Calculated properties

* CsCmS2 (R-3m): r2SCAN+rVV10 mean Bader effective charge QB of Cs 0.78 e, mean net atomic charge of curium from Bader analysis 1.86 e, mean Bader effective charge QB of S -1.32 e
* Ba2Ag3Ga5 (P-4m2): DFT-r2SCAN mean Bader effective charge QB of Ba 1.26 e, mean Bader effective charge QB of Ag -0.43 e, mean Bader effective charge QB of Ga -0.25 e
* Tl6Fe3Br14 (P1): r2SCAN+U+rVV10 mean Bader effective charge QB of Tl 0.70 e, mean Bader effective charge QB of Fe 1.36 e, mean Bader effective charge QB of Br -0.59 e
* Li3TaO4 (I4/mmm): DFT-r2SCAN mean Bader effective charge QB of Li 0.90 e, mean Bader effective charge QB of Ta 2.97 e, mean Bader effective charge QB of O -1.41 e
* C12H26Cl2N2O4Pd (P-1): r2SCAN+rVV10 mean Bader effective charge QB of N -1.02 e, mean Bader effective charge QB of H 0.07 e, mean Bader effective charge QB of Pd 0.74 e, mean Bader effective charge QB of C 0.43 e, mean Bader effective charge QB of O -1.13 e, mean Bader effective charge QB of Cl -0.60 e
* SrSb2B4O12 (C2/c): DFT-r2SCAN mean Bader effective charge QB of Sr 1.76 e, mean Bader effective charge QB of Sb 3.17 e, mean Bader effective charge QB of B 2.43 e, mean Bader effective charge QB of O -1.48 e
* WAl2 (Cmcm): DFT-r2SCAN mean Bader effective charge QB of W -2.92 e, mean Bader effective charge QB of Al 1.46 e
* MgHfRhCu (F-43m): DFT-r2SCAN mean Bader effective charge QB of Mg 1.58 e, mean Bader effective charge QB of Hf 1.55 e, mean Bader effective charge QB of Rh -2.08 e, mean Bader effective charge QB of Cu -1.05 e
* Li6Mn5SbO12 (C2): r2SCAN+U mean Bader effective charge QB of Li 0.90 e, mean Bader effective charge QB of Mn 1.66 e, mean Bader effective charge QB of Sb 3.02 e, mean Bader effective charge QB of O -1.39 e
* MgRu5Ga6 (Immm): DFT-r2SCAN mean Bader effective charge QB of Mg 1.60 e, mean Bader effective charge QB of Ru -0.75 e, mean Bader effective charge QB of Ga 0.36 e
* ramsdellite MnO2 (Pnma): r2SCAN+U mean Bader effective charge QB of Mn 2.03 e, mean Bader effective charge QB of O -1.01 e
* Nb4ZnC2S (P-6m2): DFT-r2SCAN mean Bader effective charge QB of Nb 1.42 e, mean Bader effective charge QB of Zn -0.65 e, mean Bader effective charge QB of C -1.89 e, mean Bader effective charge QB of S -1.26 e
* SrAg2O4 (I41/a): DFT-r2SCAN mean Bader effective charge QB of Ag 1.15 e, mean Bader effective charge QB of Sr 1.66 e, mean Bader effective charge QB of O -0.99 e
* LiGaCl4 (P21/c): DFT-r2SCAN mean Bader effective charge QB of Li 0.92 e, mean Bader effective charge QB of Ga 1.65 e, mean Bader effective charge QB of Cl -0.64 e
* Sc2ZrRu2 (Cmmm): DFT-r2SCAN mean Bader effective charge QB of Sc 1.18 e, mean Bader effective charge QB of Zr 1.54 e, mean Bader effective charge QB of Ru -1.95 e
* Ca2Pd5Ge2 (P4/mmm): DFT-r2SCAN mean Bader effective charge QB of Ca 1.40 e, mean Bader effective charge QB of Pd -0.56 e, mean Bader effective charge QB of Ge -0.01 e